Simulation summary

Compound	Symmetry	System	Method	Remark	Calculated VBM–CBM gap [eV]
Sr<sub>2</sub>InAs<sub>2</sub>(100) surface	Cmc2<sub>1</sub>	4.3 Å thick	r²SCAN	-	0.00
Pt<sub>4</sub>Pd<sub>5</sub>Zn(110) surface	Pmmm	9.0 Å thick	HISS	-	0.00
ordered IrIn<sub>0.5</sub>Ga<sub>0.5</sub>(110) surface	P4/mmm	12.6 Å thick	HSE	-	0.00
PtHg	P4/mmm	-	WC	-	0.00
KSrSb(11-20) surface	P6<sub>3</sub>/mmc	11.5 Å thick	r²SCAN	-	0.53
PtAu<sub>3</sub>(110) surface	Pmmm	11.6 Å thick	GGA-PBEsol	-	0.00
MnCo5	P4/mmm	(101) surface, 11.9 Å film	GGA-PBEsol	doubtful	0.00
Yb<sub>3</sub>Co(100) surface	Pnma	14.3 Å thick	r²SCAN+rVV10	-	0.00
Mg<sub>3</sub>La<sub>2</sub>Pd<sub>2</sub>	-	(100) film, ~14 Å thick, indexed on the ordered crystal's axes	HSE	-	0.00
Ba<sub>2</sub>SrV<sub>2</sub>O<sub>8</sub>	R-3m	-	r²SCAN	-	4.13
Pt<sub>4</sub>Ni<sub>5</sub>	C2/m	-	HSE	-	0.00
ZrNiSi(100) surface	Imm2	7.8 Å thick	MS1	-	0.00